Calculated properties

crystal; system; theory; remark; result
the reaction Al(CH3)3F* + MoF5* → Al(CH3)2F* + Mo(CH3)F5* on Mo(321); -; harmonic transition-state theory on RPBE//rev-vdW-DF2; "a bond is so stretched that an adsorbate may be little more than its pieces; the barrier may be far too high, as the path may not begin at the reactant's lowest pose; only an estimate, as no saddle converged"; "log10 of the forward rate constant in s⁻¹ at 200 °C, per site at unit coverages -3.8; log10 of the forward rate constant in s⁻¹ at 300 °C, per site at unit coverages -1.0; log10 of the forward rate constant in s⁻¹ at 400 °C, per site at unit coverages 1.1"
conversion of the ring species cyclo[CH2CH2CH2CH2CH2CH2CH2CH2]* to cyclo[CH2CH2CH2CH2CH2CH2CH2CH]* with release of H* onto Ru(0001); -; harmonic transition-state theory on r2SCAN+rVV10//rev-vdW-DF2; the same calculation in rev-vdW-DF2 missed its lab check on barriers; "log10 of the rate constant of the forward reaction in s⁻¹ at 200 °C 6.5; log10 of the rate constant of the forward reaction in s⁻¹ at 300 °C 7.6; log10 of the rate constant of the forward reaction in s⁻¹ at 400 °C 8.4; log10 of the site-normalized backward rate constant in s⁻¹ at unit coverages, 300 °C 4.6; common logarithm of the reaction probability per molecule striking the surface from the gas at 300 °C -0.1"
decomposition of adsorbed Ir(cyclo[C(CHCH3)CHCHCHCH])(1,5-cyclooctadiene) to adsorbed Ir(1,5-cyclooctadiene) and adsorbed cyclo[C(CHCH3)CHCHCHCH] on the (211) surface of iridium; cod: 1,5-cyclooctadiene; harmonic transition-state theory on rev-vdW-DF2; "this method missed its lab check on barriers; the barrier may be far too high, as the path may not begin at the reactant's lowest pose"; "log10 of the rate constant of the forward reaction in s⁻¹ at 200 °C 6.0; log10 of the rate constant of the forward reaction in s⁻¹ at 300 °C 7.1; log10 of the rate constant of the forward reaction in s⁻¹ at 400 °C 7.9; log10 of the site-normalized backward rate constant in s⁻¹ at unit coverages, 300 °C -4.5"
elementary step CH2CHC(O)CHCC* + O* → CHCHC(O)CHCC* + OH* on Rh(211); -; harmonic transition-state theory on optB88-vdW//rev-vdW-DF2; the same calculation in rev-vdW-DF2 missed its lab check on barriers; "log10 of the forward rate constant in s⁻¹ at 200 °C, per site at unit coverages 0.4; log10 of the forward rate constant in s⁻¹ at 300 °C, per site at unit coverages 2.5; log10 of the forward rate constant in s⁻¹ at 400 °C, per site at unit coverages 4.1; log10 of the site-normalized backward rate constant in s⁻¹ at unit coverages, 300 °C 2.3"